{"formula": "HfO2", "sg": "Pca21", "case": "Ta on Hf's site, in its lowest form at each charge", "xc": "HSE06 hybrid DFT", "remark": "the supercell may bias an open shell's anisotropy; not checked against measurements", "slope of the formation energy with tensile biaxial strain in the (001) plane (charge -1, Fermi level at the valence band top) [meV/%]": -13, "slope of the formation energy with tensile strain under uniaxial stress along [100] (charge -1, Fermi level at the valence band top) [meV/%]": 27}